Calculated properties

Compound  Case  Theory  Remark  Result
amorphous SiO₂ film surface with an areal OH density of 4.1/nm²  reaction O-H* + TiI4 → O-TiI3* + HI, 1.45 nm² periodic slab, gas held at 10 Pa  transition-state theory on optB88-vdW//r2SCAN+rVV10  r2SCAN+rVV10 missed its lab check on sticking probabilities; a lower path may exist; one patch of a glass that a learned potential made; the slab has a lower form  log10 of the net turnover frequency in s⁻¹ at 150 °C, neglecting competing reactions 3.8; log10 of the net turnover frequency in s⁻¹ at 250 °C, neglecting competing reactions 2.9; log10 of the net turnover frequency in s⁻¹ at 350 °C, neglecting competing reactions 2.1; log10 of the net turnover frequency in s⁻¹ at 450 °C, neglecting competing reactions 1.6
a-Si₃N₄ with 4.3 NH₂/nm² and 4.3 NH/nm²  reaction Mo(CO)6 → Mo(CO)5* + CO at a full inhibitor layer of acetylacetone (enol) (bound by Hacac + NH2* → C5H7O2* + NH3; 3.4 per nm²), less one molecule per cell,, 1.16 nm² periodic slab, gas held at 10 Pa  transition-state theory on HSE06-D3(BJ)//r2SCAN+rVV10  not checked against measurements; from a constrained structure, not a true saddle; its edge-sharing tetrahedra may be unusually reactive; one patch of a glass that a learned potential made; the slab has a lower form; with estimated vibrations  log10 of the net turnover frequency in s⁻¹ at 150 °C, neglecting competing reactions -18.7; log10 of the net turnover frequency in s⁻¹ at 250 °C, neglecting competing reactions -15.2; log10 of the net turnover frequency in s⁻¹ at 350 °C, neglecting competing reactions -12.8
clean ruthenium (0001) surface  reaction [C4H7O2]* + HfCl4 → Cl* + [C4H7O2]HfCl3* at a full inhibitor layer of butanoic acid (bound by nPrCOOH → C4H7O2* + ½ H2; 6.3 per nm²), less one molecule per cell,, 1.57 nm² periodic slab, gas held at 10 Pa  transition-state theory on rev-vdW-DF2//r2SCAN+rVV10  not checked against measurements; from a constrained structure, not a true saddle; the product can fall back, so it assumes a further step that takes 1 s; the top may be a constrained point on the way into the layer; with estimated vibrations  log10 of the net turnover frequency in s⁻¹ at 150 °C, neglecting competing reactions -20.2; log10 of the net turnover frequency in s⁻¹ at 250 °C, neglecting competing reactions -18.1; log10 of the net turnover frequency in s⁻¹ at 350 °C, neglecting competing reactions -17.3
amorphous Al₂O₃ film surface with an areal OH density of 7.2/nm²  reaction C6H13S* + H2 → HexSH + H* at a full inhibitor layer of hexanethiol (bound by HexSH + OH* → C6H13S* + H2O; 4.5 per nm²), 1.11 nm² periodic slab, gas held at 10 Pa  transition-state theory on rev-vdW-DF2//r2SCAN+rVV10  r2SCAN+rVV10 missed its lab check on layers' densities and losses; an upper limit; one patch of a glass that a learned potential made; the slab has a lower form  log10 of the net turnover frequency in s⁻¹ at 150 °C, neglecting competing reactions -17.7; log10 of the net turnover frequency in s⁻¹ at 250 °C, neglecting competing reactions -13.8; log10 of the net turnover frequency in s⁻¹ at 350 °C, neglecting competing reactions -11.1; log10 of the net turnover frequency in s⁻¹ at 450 °C, neglecting competing reactions -9.2
amorphous HfO₂ film surface with an areal OH density of 6.7/nm²  reaction nPrCOOH → C4H7O2* + H* (by O-H scission; nPrCOOH = butanoic acid), 1.19 nm² periodic slab, gas held at 10 Pa  transition-state theory on HSE06-D3(BJ)//r2SCAN+rVV10  r2SCAN+rVV10 missed its lab check on sticking probabilities; no saddle was found; one patch of a glass that a learned potential made; other bonds change too; the product can fall back, so it assumes a further step that takes 1 s  log10 of the net turnover frequency in s⁻¹ at 150 °C, neglecting competing reactions 4.2; log10 of the net turnover frequency in s⁻¹ at 250 °C, neglecting competing reactions 1.0; log10 of the net turnover frequency in s⁻¹ at 350 °C, neglecting competing reactions -1.4; log10 of the net turnover frequency in s⁻¹ at 450 °C, neglecting competing reactions -3.2
clean tungsten (110) surface  reaction Mo(NtBu)2(NMe2)2 → Mo(NtBu)2(NMe2)* + NMe2* (Mo(NtBu)2(NMe2)2 = bis(tert-butylimido)bis(dimethylamido)molybdenum) at a full inhibitor layer of bis(dimethylamino)dimethylsilane (bound by SiMe2(NMe2)2 → SiC4H12N* + C2H6N*; 1.3 per nm²), less one molecule per cell,, 1.48 nm² periodic slab, gas held at 10 Pa  transition-state theory on optB88-vdW//r2SCAN+rVV10  not checked against measurements; an unconfirmed saddle; the inhibitors move aside, over an unknown barrier; with estimated vibrations  log10 of the net turnover frequency in s⁻¹ at 150 °C, neglecting competing reactions 4.2; log10 of the net turnover frequency in s⁻¹ at 250 °C, neglecting competing reactions 4.1; log10 of the net turnover frequency in s⁻¹ at 350 °C, neglecting competing reactions 4.1